Calculated properties

| formula | space group | case | theory | result |
|---|---|---|---|---|
| MnGaAl2(110) slab | I4/mmm | - | r2SCAN | surface energy 1.1 J/m² |
| HfZr4C4 | C2/m | spin-orbit: if heavy | the bands' velocities (r2SCAN, with PBEsol's spin-orbit correction) | plasma energy in r2SCAN, with any correction for spin-orbit coupling 3.40 eV |
| stannite Cu2ZnSiTe4 | - | - | DD-RSH-CAM with spin-orbit coupling | theoretical excess of the least direct gap over the band gap by DD-RSH-CAM 0.13 eV |
| ScHfMo4 | F-43m | - | r2SCAN | formation energy -0.1 eV per atom |